Computed values

HISS gives an O vacancy with added 2 H near the interface of amorphous Al2O3 on bixbyite In2O3(001) (1.2 Å into the amorphous Al2O3 from interface 1) (remark: one site in one model; the passivant doesn't stay bonded at the defect; includes a wider rearrangement of the stack; its depth differs with its charge; the same calculation in HSE06 missed its lab check) a +4/+2 ionization level above the VBM of bixbyite In2O3 of 3.48 eV.